First-principles data

Formula & Space group & System & lab value & Theory & Remark & Result \\
\hline
YAgSn & F-43m & - & - & DFT-PBEsol & - & density of states within about 0.2 eV of the Fermi level 0.132 states/eV per atom; shear modulus (Hill average) 38.70 GPa; Young's modulus (Hill average) 99.88 GPa; elastic constant C11 123.5 GPa; elastic constant C12 57.32 GPa; elastic constant C44 42.96 GPa \\
Tl2ZrF6 & P-3m1 & - & - & GLLB-SC & - & calculated smallest direct gap 8.134 eV \\
Li$_2$AgCu$_2$ & #139 & - & - & PET-MAD-S 1.6 (machine-learned potential) & - & highest zone-centre vibration of the computed cell 415.1 cm⁻¹ \\
YAsO3 & R3m & - & - & DFT-PBEsol & - & birefringence (extraordinary less ordinary index) -0.088 \\
HgGa7 & Fm-3m & - & - & hybrid DFT (HSE06) & - & volume 19 Å³/atom \\
TaTi$_2$Ru & #123 & - & - & DFT-PBEsol & - & formation energy -0.4 eV/atom \\
C40 VSi$_2$ & - & (11$\bar{2}$0) biaxial strain, ε = -1% & unstrained VSi2 (P6222): a = 4.571, c = 6.372 Å, density = 4.627 g/cm³ (X-ray) & DFT (r2SCAN) & - & lattice constant c 6.258 Å; density 4.826 g/cm³; mean distance to the nearest neighbour 2.451 Å; shortest distance from Si to its first shell of neighbours 2.441 Å; longest distance from Si to its first shell of neighbours 2.651 Å; strain normal to the (11-20) plane 0.335 % \\
Mg3Pt2ZnSi2 & P3m1 & - & - & DFT-PBEsol & doubtful & resistivity from phonons at 300 K (along c) 98.96 μΩ cm \\
SnSiC & #44 & with the lattice vectors of GeSiC & - & rMS-RPBEl & - & density of states within about 0.2 eV of the Fermi level 0.163 states/eV per atom \\
PtTiCu$_2$ & #65 & - & - & optB86b-vdW & doubtful: it includes the strain energy of another functional's geometry & formation energy -0.2 eV/atom \\
Ga$_6$N$_5$P & #157 & with the lattice vectors of Al$_6$N$_5$P & - & MVS & - & calculated smallest direct gap 2.643 eV \\
In$_4$SbN$_3$ & #215 & - & - & hybrid DFT (HSE06) & doubtful: it includes the strain energy of another functional's geometry & energy of mixing from InSb and InN in the F-43m structure 367.0 meV/atom \\
ordered GaP$_{0.25}$As$_{0.75}$ & #121 & - & - & WC & - & formation energy -0.3 eV/atom \\
GdTi$_2$Mn$_3$ & #123 & - & - & PBEsol+U & not the ground state & magnetic moment 1.8 μB/atom \\
SrPdF$_6$ & #225 & - & - & SevenNet-l3i5 (machine-learned potential) & - & formation energy -2.3 eV/atom \\
Li$_2$PbGeTe$_2$SSe & #8 & - & - & optPBE-vdW & - & volume 27 Å³/atom \\